Computed values

ordered Ga0.4Al0.6As0.2Sb0.8 (#8)
functional: HSE06
calculated smallest direct gap: 1.123 eV